| Formula | Space group | System | Functional | Remark | E_surf [J/m2] |
|---|---|---|---|---|---|
| α-PbF2 | Pnma | (112) surface | r²SCAN+rVV10 | - | 0.45 |
| Sn4AlInK2 | Cc | (001) surface plane | r²SCAN+rVV10 | may be polar | 0.57 |
| Sr3Ca2YAlSn5O18 | P21 | (001) surface | r²SCAN | - | 1.29 |
| Ag3PS4 | Cm | (010) surface plane | r²SCAN+rVV10 | - | 0.50 |
| V4O9 | Pnma | (100) surface | r²SCAN | - | 0.37 |
| Sn4ZnCd3As8 | P-4 | (132) surface plane | r²SCAN+rVV10 | - | 0.79 |
| TiNb6V4O14 | C2/c | (201) surface | r²SCAN+U | may be polar | 1.90 |
| SnGa4Sb3 | I-42m | (112) surface plane | r²SCAN | - | 0.57 |
| PoTe | P3221 | (01-11) surface plane | r²SCAN+rVV10 | - | 0.32 |
| CaCu2Ga8 | I4/mmm | (101) surface | r²SCAN | - | 0.89 |
| PrK2SbS4 | P21 | (101) surface plane | r²SCAN+rVV10 | - | 0.35 |
| Hf4Rb4Ge3O16 | R3m | (01-12) surface plane | r²SCAN | perhaps lowered by a distortion | 0.78 |
| Be13Cu2Te14 | Pm | (100) surface plane | r²SCAN+rVV10 | may be polar | 0.56 |
| Sb2PTe3I3 | P31m | (10-11) surface | r²SCAN+rVV10 | - | 0.34 |
| Ni2Fe | Cmmm | (511) surface plane | r²SCAN | - | 2.52 |
| InCd3Ag3 | I4mm | (110) surface plane | r²SCAN | - | 0.60 |
| Pt3P3S3Cl | Cc | (100) surface plane | r²SCAN | - | 0.04 |
| AuIr9Zr8Sc2Sb10 | Cm | (001) surface plane | r²SCAN+rVV10 | may be polar | 1.89 |
| KNa3Li4O8 | P-3m1 | (10-12) surface plane, another cut | r²SCAN | may be polar | 0.81 |
| GaAsO4 | Cmmm | (010) surface plane | r²SCAN | - | 0.54 |
| ordered Ta0.5Nb0.5C | P63/mmc | (10-12) surface plane | r²SCAN | - | 2.60 |
| GaLiSb2 | Pca21 | (001) surface plane | r²SCAN+rVV10 | perhaps lowered by a distortion | 0.50 |
| Mo3Hf2Si | P63/mmc | (10-10) surface plane | r²SCAN | - | 2.45 |
| ZrSeS2 | P21/m | (001) surface | r²SCAN+rVV10 | - | 0.17 |
| ScO | Fm-3m | (111) surface plane | r²SCAN | - | 1.14 |
| Ac2Be2O5 | C2/c | (101) surface | r²SCAN | - | 1.21 |
| HoScNi | Pnma | (012) surface, no spin | r²SCAN | - | 1.37 |
| CdAgPd2 | I4/mmm | (112) surface plane | r²SCAN | - | 1.18 |
| Al2PtLi | Fm-3m | (221) surface plane | r²SCAN | - | 1.32 |
| Au3Mn | Pm-3m | (211) surface plane | r²SCAN | - | 1.05 |
| Ni2Be2Si | P3m1 | (11-22) surface, no spin | r²SCAN | - | 2.21 |
| SF7B | P23 | (210) surface plane | r²SCAN+rVV10 | - | 0.07 |